Calculated properties

According to r2SCAN meta-GGA, MgCd3Zn2O6 (P3m1, No. 156) has a formation energy of -1.56 eV atom⁻¹. According to optB88-vdW, Ta3NbAsBi3 (Cm, No. 8) (remark: doubtful: it includes the strain energy of another functional's geometry) has a formation energy of 0.32 eV atom⁻¹. According to vdW-DF-C09, gallium orthoniobate (Cmcm, No. 63) has a formation energy of -2.47 eV atom⁻¹. At the RPA@PBEsol level, AgZn2 (P-3m1, No. 164) (remark: doubtful: it includes the strain energy of another functional's geometry) shows a formation energy of -0.03 eV atom⁻¹. According to r2SCAN meta-GGA, InAlGa3PAs4 (Cm, No. 8) has a formation energy of -0.48 eV atom⁻¹. According to MS2, LaBN2 (R-3m, No. 166) (remark: doubtful: it includes the strain energy of another functional's geometry) has a formation energy of -1.34 eV atom⁻¹. At the r2SCAN+D3(BJ) level, CsAlTe2 (C2/c, No. 15) shows a formation energy of -1.00 eV atom⁻¹. According to PET-MAD-S 1.6 (machine-learned potential), YZrSn4 (F-43m, No. 216) has a formation energy of 0.02 eV atom⁻¹.